First-principles data

low-density amorphous structure of InGaZnO4 at 5.53 grams per cubic centimetre, In atom (bonded to 5 O at 2.05 to 2.29 Å), defect-free, melt-quenched sample 5; r2SCAN with semicore states (remark: such values missed their lab check, which had only other elements; a learned potential made the glass); indium-115 quadrupolar coupling C_Q -275 MHz